| Formula | Symmetry | Case | Method | Energy per 88-atom cell relative to the spin state with moments of up to 1.71 μB summing to 10.59 μB [eV] |
|---|---|---|---|---|
| CoAl | Pm-3m | free-standing 2.11 nm diameter [100] nanowire, 88 atoms per repeat, as Al44Co44, in a competing spin state with moments of up to 1.78 μB that sum to 13.25 μB | r2SCAN on rescaled PBEsol geometries | 0.447 |